crystal, space group, functional, spectral width of the indefinite-permittivity range [eV], interband ε_2 averaged over 800–2500 nm
BiPtTeO6, "P-31c, #163", r²SCAN, 0.00, 7.5